Calculations on AuLuSi in P6_3/mmc, #194 with DFT (r2SCAN) yield a density of 11.29 g/cm³, a mean distance to the nearest neighbour of 2.655 Å, a lattice constant a of 4.219 Å, a lattice constant c of 7.632 Å and a mean distance from the Lu site to its 12 nearest neighbours of 3.094 Å.
With DFT (r2SCAN), we obtain for Cd2Hg4S3Se2Te in P1, #1 a density of 6.859 g/cm³, a mean distance to the nearest neighbour of 2.595 Å, a lattice constant a of 7.060 Å, a lattice constant b of 7.469 Å, a lattice constant c of 7.469 Å and a mean distance from S to its 4 nearest neighbours of 2.575 Å.
With hybrid DFT (HSE06), we obtain for Cu2InSScSe3 in P1, #1 a density of 4.833 g/cm³, a mean distance to the nearest neighbour of 2.414 Å, a lattice constant a of 5.695 Å, a lattice constant b of 5.767 Å, a lattice constant c of 7.069 Å and a mean distance from the Sc site to its 4 nearest neighbours of 2.550 Å.
With DFT (r2SCAN), we obtain for AgBeCuGeS4 in I-4, #82 a density of 4.286 g/cm³, a mean distance to the nearest neighbour of 2.226 Å, a lattice constant a of 5.116 Å, a lattice constant c of 11.29 Å and a mean distance from the S site to its 4 nearest neighbours of 2.300 Å.
Calculations on Pb2Se3Sn in P-3m1, #164 with DFT (r2SCAN) yield a density of 7.411 g/cm³, a mean distance to the nearest neighbour of 3.052 Å, a lattice constant a of 4.332 Å, a lattice constant c of 10.62 Å and a mean distance from the Sn site to its 6 nearest neighbours of 3.023 Å.
Calculations on Mo2Si3V in Amm2, #38 with DFT (r2SCAN) yield a density of 6.609 g/cm³, a mean distance to the nearest neighbour of 2.605 Å, a lattice constant a of 4.491 Å, a lattice constant b of 4.537 Å, a lattice constant c of 8.066 Å and a mean distance from the V site to its 10 nearest neighbours of 2.639 Å.
With DFT (r2SCAN), we obtain for InScSr in P4/nmm, #129 a density of 4.230 g/cm³, a mean distance to the nearest neighbour of 3.116 Å, a lattice constant a of 5.036 Å, a lattice constant c of 7.659 Å and a mean distance from the Sr site to its 9 nearest neighbours of 3.669 Å.
Calculations on WPt2Ni in I4/mmm with DFT (r2SCAN) yield a density of 18.69 g/cm³, a mean distance to the nearest neighbour of 2.691 Å, a lattice constant a of 3.806 Å, a lattice constant c of 7.761 Å and a mean distance from the Pt site to its 12 nearest neighbours of 2.709 Å.
With DFT (r2SCAN), we obtain for Ag3ScSr2 in P4/mmm, #123 a density of 5.831 g/cm³, a mean distance to the nearest neighbour of 3.121 Å, a lattice constant a of 3.682 Å, a lattice constant c of 11.42 Å and a mean distance from the Sr site to its 14 nearest neighbours of 3.531 Å.
Calculations on In3WTe2 in I4/mmm with DFT (PBEsol) yield a density of 7.964 g/cm³, a mean distance to the nearest neighbour of 2.831 Å, a lattice constant a of 3.755 Å, a lattice constant c of 23.17 Å and a mean distance from the W site to its 6 nearest neighbours of 2.695 Å.
Calculations on BiCl2Sr2 in I4/mmm, #139 with DFT (r2SCAN) yield a density of 4.641 g/cm³, a mean distance to the nearest neighbour of 3.097 Å, a lattice constant a of 4.548 Å, a lattice constant c of 15.75 Å and a mean distance from the Cl site to its 4 nearest neighbours of 2.907 Å.
Calculations on F6NaScSr in P312, #149 with hybrid DFT (HSE06) yield a density of 3.166 g/cm³, a lattice constant a of 5.640 Å and a lattice constant c of 5.132 Å.
With DFT (r2SCAN), we obtain for As3GaIn3Sb in Pm, #6 a density of 5.510 g/cm³, a mean distance to the nearest neighbour of 2.587 Å, a lattice constant a of 7.495 Å, a lattice constant b of 4.317 Å, a lattice constant c of 7.515 Å and a β of the conventional cell of 109.4 °.
With DFT (r2SCAN), we obtain for ordered CdSe0.25S0.75 in P-43m, #215 a density of 4.934 g/cm³, a mean distance to the nearest neighbour of 2.565 Å, a lattice constant a of 5.947 Å, a mean distance from S to its 4 nearest neighbours of 2.555 Å and a mean distance from Se to its 4 nearest neighbours of 2.636 Å.
Calculations on LiSrAs in P4/nmm with hybrid DFT (HSE06) yield a density of 4.027 g/cm³, a mean distance to the nearest neighbour of 2.862 Å, a lattice constant a of 4.467 Å, a lattice constant c of 7.003 Å and a mean distance from the As site to its 4 nearest neighbours of 2.708 Å.
Calculations on HfMgO6Sc2 in R-3, #148 with hybrid DFT (HSE06) yield a density of 5.318 g/cm³, a mean distance to the nearest neighbour of 2.063 Å, a lattice constant a of 5.394 Å, a lattice constant c of 14.45 Å and a mean distance from the Sc site to its 3 nearest neighbours of 2.051 Å.